{"formula": "LaYInGa", "sg": "P4mm, #99", "case": "neutral Va_Y, 32 atoms per supercell, pure elements as reference", "xc": "GGA-PBEsol", "defect formation energy [eV]": 1.6}
{"formula": "Ca2ScPt7P3", "sg": "I-4m2", "case": "neutral Ne interstitial, 26-atom cell, from the pure elements", "xc": "GGA-PBEsol", "defect formation energy [eV]": 2.7}
{"formula": "CrCuAl", "sg": "P4/nmm, #129", "case": "neutral Cu_Al, 24 atoms per supercell, pure elements as reference", "xc": "GGA-PBEsol", "defect formation energy [eV]": 1.0}
{"formula": "ZrTiCSe", "sg": "P6₃mc, #186", "case": "neutral Va_C, 32 atoms per supercell, pure elements as reference", "xc": "r²SCAN", "defect formation energy [eV]": 3.3}
{"formula": "ZrCuAl₂", "sg": "P4/mmm, #123", "case": "neutral Va_Cu, 32 atoms per supercell, pure elements as reference", "xc": "SG4", "remark": "doubtful: it includes the strain energy of another functional's geometry", "defect formation energy [eV]": 1.8}
{"formula": "InGa₃Te₂Se₂", "sg": "R3m, #160", "case": "neutral Va_Se (site 1 of 2), 32 atoms per supercell, pure elements as reference", "xc": "r2SCAN+D3(BJ)", "defect formation energy [eV]": 2.8}
{"formula": "AgGeTaO₅", "sg": "C2/c, #15", "case": "neutral Hᵢ, 32 atoms per supercell, pure elements as reference", "xc": "r2SCAN+rVV10", "defect formation energy [eV]": 1.5}
{"formula": "La₄SnAsS₂", "sg": "P2/m, #10", "case": "neutral Va_La (next to 1 As, 3 S and 2 Sn), 32 atoms per supercell, pure elements as reference", "xc": "GGA-PBEsol", "defect formation energy [eV]": 3.8}
{"formula": "Y2Rh3Cu", "sg": "R-3m", "case": "neutral Cu vacancy, 24-atom cell, from the pure elements", "xc": "PET-MAD-S 1.6 (machine-learned potential)", "defect formation energy [eV]": 2.1}
{"formula": "Ti₆CN₂O₃", "sg": "P1̄, #2", "case": "neutral Va_N, 36 atoms per supercell, pure elements as reference", "xc": "r²SCAN", "defect formation energy [eV]": 4.0}
{"formula": "CoIn6", "sg": "P4/mmm", "case": "neutral Co vacancy, 28-atom cell, In-rich", "xc": "GGA-PBEsol", "defect formation energy [eV]": 0.3}
{"formula": "Zn3Se2Te", "sg": "P3m1", "case": "neutral Cu interstitial, 24-atom cell, from the pure elements", "xc": "TM", "remark": "doubtful: it includes the strain energy of another functional's geometry", "defect formation energy [eV]": 2.2}
{"formula": "In2GaAlSb4", "sg": "Pm", "case": "neutral Sb vacancy (site 7 of 8), 32-atom cell, from the pure elements", "xc": "PET-OMAD-S+D3(BJ) (machine-learned potential)", "defect formation energy [eV]": 2.0}
{"formula": "Sr2PtAuN", "sg": "P4/mmm", "case": "neutral Au interstitial, 30-atom cell, from the pure elements", "xc": "GGA-PBEsol", "defect formation energy [eV]": 1.3}
{"formula": "HfZr3VN5", "sg": "I4mm", "case": "neutral N vacancy (next to 4 V and 2 Zr), 50-atom cell, from the pure elements", "xc": "r2SCAN+rVV10", "remark": "not the ground state; doubtful: it includes the strain energy of another functional's geometry", "defect formation energy [eV]": 3.3}
{"formula": "Hf₁₀Ge₇", "sg": "P3̄1m, #162", "case": "neutral Va_Hf (site 3 of 3), 34-site supercell, μ_Ge at the Ge-rich limit", "xc": "HSE", "remark": "doubtful: it includes the strain energy of another functional's geometry", "defect formation energy [eV]": 1.9}